triclinic Ca(HSeO₃)₂·H₂O (P1̄) was studied in r²SCAN, where its largest ω_LO among the polar modes equals 3493 cm⁻¹.
Within r2SCAN+rVV10 and HSE06, monoclinic Pd₂AuF₆ (C2/m) is found to have a largest ω_LO among the polar modes of 598 cm⁻¹.
Ni2P2O7 (C2/m) was studied in r2SCAN+U and HSE06, where its largest ω_LO among the polar modes equals 1261 cm⁻¹.
Within r²SCAN, triclinic Ba₃Nb₂O₂(PO₄)₄ (P1̄) is found to have a largest ω_LO among the polar modes of 1185 cm⁻¹.
MnSO3·3H2O (P21/c) was studied in r2SCAN+U+rVV10 and HSE06, where its largest ω_LO among the polar modes equals 3518 cm⁻¹.
Within r²SCAN, Ag3(SO4)F (P-43m) is found to have a largest ω_LO among the polar modes of 1117 cm⁻¹.
rhombohedral Sr₃MgPtO₆ (R3̄c) was studied in r²SCAN, where its largest ω_LO among the polar modes equals 658 cm⁻¹.
cubic In₃(PO₄)₂ (I4̄3d) was studied in r²SCAN, where its largest ω_LO among the polar modes equals 1112 cm⁻¹.
wurtzite BN was studied in r²SCAN, where its largest ω_LO among the polar modes equals 1300 cm⁻¹. As measured, BN (zincblende, F-43m) has a zone-centre LO phonon of 161.6 meV (single crystal, 300 K, 633 nm laser light).
monoclinic NaTm(SO₄)₂ (P2₁/m) was studied in r²SCAN, where its largest ω_LO among the polar modes equals 1315 cm⁻¹.
Within r2SCAN and r2SCAN+rVV10, Rb3SbS3 (P213) is found to have a largest ω_LO among the polar modes of 343 cm⁻¹.
Cs2NaAsO4 (P21/m) was studied in r²SCAN, where its largest ω_LO among the polar modes equals 836 cm⁻¹.
Within r²SCAN, orthorhombic Sr₂CaWN₄ (Pmn2₁) is found to have a largest ω_LO among the polar modes of 891 cm⁻¹.
matlockite-type SrClF (P4/nmm) was studied in r²SCAN, where its largest ω_LO among the polar modes equals 376 cm⁻¹.
Within r²SCAN, perovskite YGaO₃ (Pnma) is found to have a largest ω_LO among the polar modes of 666 cm⁻¹.
monoclinic Zn₂NiTeO₆ (C2/c) was studied in r2SCAN+U and HSE06, where its largest ω_LO among the polar modes equals 764 cm⁻¹.